a Si dangling bond (backed by three C) near the interface of SiO2 on 4H-SiC(11-20), 0.8 Å into the 4H-SiC from interface 2 by r2SCAN (remark: one site in one model; shallow levels aren't counted) → stable charge state at the VBM of 4H-SiC 1 e, stable charge state at the CBM of 4H-SiC -1 e